DFT results

With rev-vdW-DF2, we obtain for AlH2Br* → AlH2* + Br* on the Al-terminated Al3Ta(110) surface an aluminum-bromine distance in the activated complex (bond being broken) of 4.67 angstrom, a magnitude of the TS imaginary frequency with the slab atoms held fixed of 14 1/cm, a q_Bader(ads) at the TS of -1.10 e and a zero-point energy contribution to the forward activation barrier of -0.04 eV.